Calculated properties

TiCl4* → TiCl3* + Cl* on the Si-terminated C54-TiSi2(111) surface
functional: rev-vdW-DF2
TS Ti···Cl distance (bond cleavage): 3.05 Å
modulus of the imaginary harmonic frequency of the transition structure on a rigid slab: 38 cm⁻¹
net Bader charge on the adsorbate in the activated complex: -0.74 e
ZPE correction to the forward barrier: -0.01 eV

TiCl4* + AlCl3* -> AlCl4* + TiCl3* on γ-TiAl(110) with Al termination
functional: rev-vdW-DF2
remark: close to its periodic image, so may depend on the cell's size
TS Ti···Cl distance (bond cleavage): 4.35 Å
Cl···Al distance in the TS geometry (bond making): 2.66 Å
modulus of the imaginary harmonic frequency of the transition structure on a rigid slab: 39 cm⁻¹
net Bader charge on the adsorbate in the activated complex: -2.99 e
ZPE correction to the forward barrier: -0.01 eV

reaction Ti(N(CH3)2)2(NH)Cl2* → Ti(N(CH3)2)2(NH)Cl* + Cl* on N/Ti-terminated TiN(100)
functional: rev-vdW-DF2
TS Ti···Cl distance (bond cleavage): 3.89 Å
modulus of the imaginary harmonic frequency of the transition structure on a rigid slab: 56 cm⁻¹
net Bader charge on the adsorbate in the activated complex: -1.43 e
ZPE correction to the forward barrier: -0.02 eV

the reaction TiCpCl3* → TiCpCl2* + Cl* on Al-terminated Al3Ti(110)
functional: rev-vdW-DF2
TS Ti···Cl distance (bond cleavage): 3.10 Å
modulus of the imaginary harmonic frequency of the transition structure on a rigid slab: 79 cm⁻¹
net Bader charge on the adsorbate in the activated complex: -1.00 e
ZPE correction to the forward barrier: 0.00 eV